HSE06 predicts that Sr2ScBiO6 (I4/m) has a computed minimum direct band gap of 3.673 eV.
HSE06 predicts that ZrRu2Sn (Fm-3m) (-1% biaxial strain in the (001) plane) (remark: doubtful) has a computed minimum direct band gap of 0.449 eV.
HSE06 predicts that La2SrSnO6 (R-3) has a computed minimum direct band gap of 5.885 eV.
HSE06+D3 predicts that IF (Cmcm) has a computed minimum direct band gap of 2.071 eV.